Cu2S (P63/mmc): theory against experiment

Band gap
- calculated, HSE06+D3: 0.00 eV
- expt.: 1.2 eV (hexagonal, p-type)

Density
- calculated, HSE06+D3: 6.2 g/cm³
- expt.: 5.8 g/cm³ (hexagonal chalcocite, pycnometric)
- expt.: 5.6 g/cm³ (hexagonal chalcocite, pycnometric)
- expt.: 5.79 g/cm³ (hexagonal chalcocite, X-ray)

Formation energy
- calculated, HSE06+D3: -0.131 eV/atom
- expt.: -19 kcal/mol, or -0.275 eV/atom (formation enthalpy, II, 298 K)